Formula; Space group; Method; Lattice constant a [Å]; Lattice constant b [Å]; Lattice constant c [Å]; Density [g/cm³]; Mean distance to the nearest neighbour [Å]; Β of the conventional cell [°]
SnGe₂N₄; No. 11; PBE; 8.368; 3.227; 8.429; 5.349; 1.887; 119.2